Computed values

Calculations on the (110) Hf2MgO5 surface in Cmcm, #63 (terminated by 2 O, with O beneath, from the bulk band edges) with r2SCAN yield an electron affinity of 1.6 eV.
Calculations on the (120) In4Te3 surface in Pnnm, #58 (terminated by half a layer of Te, with In beneath) with r²SCAN+rVV10 yield an outer atoms move out from slab middle (Te) of 0.00 Å.
With r²SCAN with HSE06 band edges, we obtain for interstitial Ge in chalcopyrite ZnGeAs2 in I-42d (in the growth that favours it most) a formation energy with Fermi level at valence band top (charge +2) of 2.43 eV, a formation energy with Fermi level at valence band top (charge +1) of 3.24 eV, a formation energy with Fermi level at valence band top (charge 0) of 3.73 eV, a formation energy with Fermi level at valence band top (charge -1) of 4.85 eV and a formation energy with Fermi level at valence band top (charge -2) of 5.93 eV.
With r2SCAN, we obtain for the (10-10) surface of SnTaS2 in P63/mmc (ending in Ta over Sn2S4) an outer atoms move out from slab middle (Ta) of -0.03 Å.